m-hafnia, Y_Hf defect, net spin 1 μB at charge 0 and 0 μB at charge -1 | DD-r2SCAN (remark: the same atoms are lower as another defect; such values missed their lab check) | accepting-mode phonon energy ħΩ for charge state 0, along the 0/-1 configuration coordinate 25 meV | lattice relaxation energy in charge state -1, starting from the relaxed structure of charge state 0 1.38 eV | S (q = -1, from the q = 0 geometry) 43 | accepting-mode phonon energy ħΩ for charge state -1, along the 0/-1 configuration coordinate 28 meV | luminescence band width at 0 K for capture of an electron by the defect with charge 0 0.54 eV
amorphous In-Ga-Zn oxide (In:Ga:Zn = 1:1:4), O atom (bonded to 1 Ga and 3 Zn at 1.87 to 2.14 Å), defect-free, quenched sample 1 | LAK on r2SCAN geometries (remark: such values missed their lab check; a learned potential made the glass) | ¹⁷O NMR quadrupolar coupling parameter C_Q 2.54 MHz
β-Si3N4(0001) with mixed OH/NH termination (6.0 and 6.0 groups per nm², respectively), reaction O-H* + Hf(OiPr)4 → O-Hf(OiPr)3* + iPrOH (Hf(OiPr)4 = tetraisopropoxohafnium), 1.50 nm² cell, gas at 10 Pa | transition-state theory on HSE06-D3(BJ)//r2SCAN+rVV10 (remark: not checked against measurements; the slab has a lower form) | Arrhenius-form activation energy for release of the gaseous product from the surface at 250 °C 0.70 eV | log10 of the desorption rate constant of the gaseous product in s⁻¹ at 250 °C 11.9
clean RuAl(110) surface, N atom (bonded to H and 2 C, and to Ru of the surface) of intact adsorbed HNMe2, coverage 1.00 per nm² | RPBE ΔSCF on r2SCAN+rVV10 geometries (remark: its lab check passed, but had no case like this) | binding energy of the N 1s photoemission line (zero at the Fermi level, calibrated using one measured line) 400.08 eV